Calculated properties

aqueous HO2⁻ etch step that breaks the Si-O bond of the SiO2 model cluster SiF3-OSiH3 but not the etchant's O-O bond, 3 further explicit waters, etchant at 1 mol/L, associative path
functional: ωB97M-V/C-PCM//B3LYP-D4
remark: this method missed its lab check
G_rel of the 4th TS (3 hydrogen transfers, 25 °C, zero at separated reactants): -11.1 kJ mol⁻¹
ΔG of adduct intermediate IM4 with respect to the separate reactants at 25 °C: -34.5 kJ mol⁻¹
ΔG of the product complex vs. separated reactants (25 °C): -50.0 kJ mol⁻¹

In–As bond cleavage in In(OH)2(H2O)-AsH2 (a cluster model of InAs) by H2SO4 in aqueous solution, 3 further explicit waters, etchant at 1 mol/L, its parts already together, a path on which the metal first binds the new group
functional: LC-ωPBE-D3(BJ)/SMD//B3LYP-D4
remark: this method missed its lab check; no saddle was found, so a constrained structure stands in for it; includes the metal's uptake of water; the metal may hold too few waters
ΔG(TS4) vs. separated reactants (In–As cleavage, 25 °C): -18.0 kJ mol⁻¹